- C3H5N13O2 in C2/c, monoclinic: r2SCAN meta-GGA band gap Eg neglecting spin-orbit coupling (r2SCAN) 3.62 eV